Computed values

Mo9Ge in P21/m by GGA-PBEsol => net spin moment 0.00 μB per atom
MoMg2O5 in P-1 by r²SCAN => enthalpy of formation -2.56 eV/atom
Fe3MnMoTa in P63mc by r²SCAN => enthalpy of formation 0.03 eV/atom
B19 PtV in Pmma by r²SCAN => enthalpy of formation -0.66 eV/atom
Cu3YO6 in C2/c by r²SCAN => mass density 5.47 g/cm^3, formation energy ΔEcp relative to the most competing phases 74 meV/atom, cohesive energy 4.71 eV/atom
RuYLa2O6 in P21/c by r²SCAN => enthalpy of formation -3.04 eV/atom
FeBi2O5 in Pmc21 by r²SCAN+U => shear modulus 43 GPa, E 105 GPa
FeV in I4/mcm, (213) slab by GGA-PBEsol => surface energy γ 2.60 J/m2
Cr3BC in Cmcm by r²SCAN => net spin moment 0.00 μB per atom
RbF in Pm-3m by r²SCAN => mass density 4.51 g/cm^3, formation energy ΔEcp relative to the most competing phases 52 meV/atom, cohesive energy 3.63 eV/atom; vs experimental value: RbF (NaCl structure, Fm-3m): density 3.8665 g/cm³, cohesive energy 3.54 eV per atom
calcium nickel nitride in P42/mmc by GGA-PBEsol => shear modulus 60 GPa, E 154 GPa
Ca2Ba3O5 in Cm by r²SCAN => calculated minimum direct band gap 2.78 eV
SnGaSe2 in P3m1 by HSE => calculated minimum direct band gap 0.75 eV, calculated Eg (with SOC) 0.73 eV
AlNi3Si2 in P6/mmm by r²SCAN => mass density 5.59 g/cm^3, formation energy ΔEcp relative to the most competing phases 49 meV/atom, cohesive energy 4.98 eV/atom, DOS at the Fermi level 0.29 per eV per atom
Ti8K7Te16 in R-3m by r²SCAN+rVV10 (remark: the magnetic order is undecided) => highest magnetic moment on any atom 0.87 Bohr magnetons, spontaneous magnetization 0.09 T, magnitude of the spin polarisation of the Fermi-level density of states 100 %, energy by which FM order is favored over the best competing order 0.0 meV per magnetic atom
SnCr2O5 in Pnna by r²SCAN+U+rVV10 => highest magnetic moment on any atom 2.39 Bohr magnetons, spontaneous magnetization 0.00 T, energy by which FM order is favored over the best competing order -68 meV per magnetic atom
α-manganese dioxide, (310) slab by r²SCAN+U => surface energy γ 1.11 J/m2
SnZnAg2S3 in C2 by r²SCAN+rVV10 => average volume per atom 21.2 Å3/atom
Hg3SeS2 in Cc by HSEsol => net spin moment 0.00 μB per atom
Y3Gd2CaNaO5Br2Cl4 in Cm by r²SCAN => K0 32 GPa
CoYSr2O5 in Pnma by r²SCAN+U => mass density 4.86 g/cm^3, formation energy ΔEcp relative to the most competing phases 53 meV/atom
Mn6W2O9 in P-31m by r²SCAN+U => average volume per atom 11.5 Å3/atom
TaV4B4 in I4/mmm by r²SCAN => shear modulus 200.4 GPa, E 474 GPa
ZrMnYCaO6 in Cc, (110) slab by r²SCAN (remark: may be polar) => surface energy γ 1.35 J/m2